compound  space group  method  result
CaMg5P4 (calcium magnesium phosphide)  No. 164  HSE06 hybrid DFT  theoretical band-gap energy 1.97 eV
La2OSe2  No. 36  r2SCAN+rVV10  mean Bader basin volume V_Bader of La 20.8 Å^3; mean Bader basin volume V_Bader of O 14.5 Å^3; mean Bader basin volume V_Bader of Se 34.4 Å^3
DyMn2O5 (dysprosium manganese oxide)  No. 55  r2SCAN+U  atomic volume 10.9 Å^3/atom
Ni3CoSe8 (nickel cobalt selenide)  No. 12  r2SCAN+rVV10  Ni 3d projected DOS at the Fermi level (states/eV per Ni atom) 0.27; Co 3d projected DOS at the Fermi level (states/eV per Co atom) 0.27; Se 4p projected DOS at the Fermi level (states/eV per Se atom) 0.26
Cs4PbMg3F12 (cesium lead magnesium fluoride)  No. 166  r2SCAN meta-GGA  average net Bader charge per Cs atom 0.92 e; average net Bader charge per Pb atom 1.60 e; average net Bader charge per Mg atom 1.78 e; average net Bader charge per F atom -0.89 e
Y3NiGa3Ge2  P-62m  r2SCAN meta-GGA  EFG Vzz (Ga) -6.95 ×10²¹ V/m²; η of the EFG at Ga 0.24; absolute value of the nuclear quadrupole coupling constant of gallium 28.7 MHz; frequency of the uppermost Ga NQR line 14.5 MHz; EFG Vzz (Ge) -12.5 ×10²¹ V/m²; η of the EFG at Ge 0.00
Rb8CrZr6Br20  Fm-3m  r2SCAN+rVV10  ΔEf -1.70 eV/atom
Sr2Zn2O2TeSe  No. 156  r2SCAN meta-GGA  modulus of elasticity in shear 28.8 GPa; Young's modulus (Y) 73.9 GPa; Poisson's ratio σ 0.28; ρ_calc 5.13 g cm⁻³; inverse volume compressibility 55.5 GPa; universal anisotropy factor AU 0.11
Sc6Ge2AsSe3  No. 12  r2SCAN meta-GGA  ΔEf -1.55 eV/atom
Sr-Ag-Sn-Bi compound Sr2Ag4Sn3Bi  No. 115  r2SCAN meta-GGA  atomic volume 26.3 Å^3/atom
Y6GaTe3S2  No. 12  r2SCAN+rVV10  ΔEf -1.72 eV/atom
SrMn6O11 (strontium manganese oxide)  No. 36  r2SCAN+U  b-axis hole effective mass 2.8 m₀; hole effective mass along a 3.6 m₀